At the r2SCAN level, rhombohedral Al₄C₃ (space group R3̄m) (+0.75% equibiaxial strain in (112̄0)) shows an energy relative to the unstrained structure of 1.495 meV atom⁻¹ and a mean in-plane normal stress in the tension-positive convention of 2.812 GPa. According to PET-MAD-S 1.6 (machine-learned potential), Cd₃HgSSe₂Te (space group Cm) has a volume of 29.6 A^3/atom. According to DD-r2SCANH, BeS (space group P4₂/mnm) has a theoretical minimum vertical band gap of 5.589 eV. At the PET-OMat-S (machine-learned potential) level, F₆RuV (space group R3̄) shows a wavenumber of the lowest-lying optical phonon at the Brillouin zone centre (negative if imaginary) of 115.2 cm⁻¹. According to PET-MAD-S 1.6 (machine-learned potential), Na3Tl2Br5 (space group C2/m) has a volume of 31.3 A^3/atom. At the HSE06 level, Au₂LaRh (space group I4/mmm) shows a bulk modulus K of 119 GPa. According to HISS, CuNiY (space group P6̄m2) has a volume of 17.8 A^3/atom. At the LDA level, Cd₃Ni₂Zr (space group P6/mmm) shows a theoretical VBM–CBM gap of 0.00 eV. At the PBEsol level, Au₃Cr (space group Pm3̄m) shows a wavenumber of the lowest-lying optical phonon at the Brillouin zone centre (negative if imaginary) of 86.94 cm⁻¹. According to PET-OMat-S (machine-learned potential), Cd₃MgS₂Se₂ (space group R3m) (+2% equibiaxial strain in (0001)) (remark: without LO-TO splitting) has a highest optical phonon frequency at Γ of 267 cm⁻¹. According to r2SCAN, Pb2Zn2S3Te (space group R3m) has a heat of formation of -0.60 eV/atom. At the r2SCAN level, InGaB2As4 (space group Amm2) shows a volumetric mass density of 5.467 g/cm^3, a mean distance to the closest neighbouring atom of 2.241 Å, a lattice parameter a of 3.709 Å, a unit-cell parameter b of 7.442 Å, a length of lattice vector c of 11.13 Å and a first-shell ⟨d⟩ at the As site of 2.303 Å. At the HSE06 level, Al₆CuTi (space group Fm3̄m) shows a volume of 15.3 A^3/atom. According to PBEsol, Cu₂In₄Ni (space group R3̄m) (+1% equibiaxial strain in (0001)) has a wavenumber of the lowest-lying optical phonon at the Brillouin zone centre (negative if imaginary) of 73.50 cm⁻¹. At the HSE06 level, CdO₆STi (space group P312) shows a heat of formation of -1.66 eV/atom. According to HSE06, GaNRuSr₂ (space group P4/mmm) (remark: doubtful: it includes the strain energy of another functional's geometry) has a heat of formation of -0.34 eV/atom. At the PBEsol level, BiCu₃Se₄ (space group P4̄3m) (remark: without LO-TO splitting) shows a highest optical phonon frequency at Γ of 200 cm⁻¹. At the r2SCAN level, Ti4GaAlN2 (space group P-6m2) shows a lattice parameter a of 2.987 Å, a length of lattice vector c of 13.44 Å, a volumetric mass density of 5.057 g/cm^3 and a mean distance to the closest neighbouring atom of 2.256 Å. According to HSE06, Au2Ga2Sn (space group P-3m1) has a density of states N(E) averaged over approximately E_F ± 0.2 eV of 0.277 states/eV per atom. According to Stillinger-Weber (force field), SeTe₅Zn₆ (space group P4̄m2) has a bulk modulus K of 58 GPa. According to TM, S₈TaV₂W (space group Pmm2) (+2.4% equibiaxial strain in (010)) has a density of states N(E) averaged over approximately E_F ± 0.4 eV of 0.416 states/eV per atom, a spin polarisation near the Fermi level of -17.08 % and a maximum atom-resolved spin moment of 1.171 Bohr magnetons. According to r2SCAN, AlAu₂Mg (space group Fm3̄m) has a density of states N(E) averaged over approximately E_F ± 0.2 eV of 0.252 states/eV per atom, an average band velocity magnitude at E_F of 13.62 10⁵ m/s, a direction-averaged ω_p of 8.600 eV and a direction-averaged ρλ of 9.216 10⁻¹⁶ Ω m². In the lab, InNTi2 (hexagonal, P63/mmc) shows a density of 6.54 g/cm³ (X-ray density). According to r2SCAN, InNTi₂ (space group C2/m) has a lattice parameter a of 5.317 Å, a unit-cell parameter b of 3.070 Å, a length of lattice vector c of 7.253 Å, a volumetric mass density of 6.496 g/cm^3, a mean distance to the closest neighbouring atom of 2.316 Å and a mean separation ⟨d⟩ between indium and its 12 closest neighbors of 3.028 Å. According to OFR2, InNbNi₂ (space group P4/mmm) has a heat of formation of -0.16 eV/atom. At the r2SCAN level, HfMgZn (space group P4/nmm) (remark: without LO-TO splitting) shows a highest optical phonon frequency at Γ of 267 cm⁻¹. According to r2SCAN+rVV10, ordered AlSb₀.₇₅As₀.₂₅ (space group R3̄m) has a density of states N(E) averaged over approximately E_F ± 0.2 eV of 0.395 states/eV per atom. According to PET-OMat-S (machine-learned potential), B₂NP (space group R3m) has a Voigt–Reuss–Hill shear modulus of 172.8 GPa, a Young's modulus E in the Hill approximation of 409.0 GPa, an elastic stiffness coefficient c11 of 405.0 GPa, an elastic stiffness coefficient c12 of 107.4 GPa, an elastic stiffness coefficient c13 of 84.10 GPa and an elastic stiffness coefficient c33 of 595.9 GPa. According to HSEsol, BiIn₆SbTe₄ (space group C2/m) has a volume of 28.5 A^3/atom. According to vdW-DF2, Sc2S2Te (space group R3m) has a volume of 25.8 A^3/atom. At the SCAN level, AgAu₂BrSe₃Te (space group Cm) shows a theoretical VBM–CBM gap of 0.92 eV. At the r2SCAN+D3(BJ) level, BeCd3O4 (space group I-42m) shows a heat of formation of -1.57 eV/atom. At the PBEsol level, Hf₂VW (space group Fm3̄m) shows a net magnetization of 0.64 μ_B/atom.